Computed values

## Li₄In₁₁Sb (space group #139)
r2SCAN+rVV10, from the optical spectrum results
plasma energy of the free electrons: 6.39 eV

## CsNdCuTe3 (space group Cmc21)
r2SCAN, from the optical spectrum results
plasma energy of the free electrons: 1.56 eV

## Ti₉O₂N₄ (space group #165)
r2SCAN, from the optical spectrum results
plasma energy of the free electrons: 2.81 eV

## Cu₅S₂Cl₃ (space group #5)
r2SCAN, from the optical spectrum results
plasma energy of the free electrons: 2.12 eV